Computed values

With vdW-DF-cx, we obtain for TiAl5 (010) in C2/m, #12 (12.8 Å thick) a calculated energy gap of 0.0 eV.
Calculations on RbKN4 in C2/m, #12 with hybrid DFT (HSE06) yield a calculated energy gap of 0.0 eV.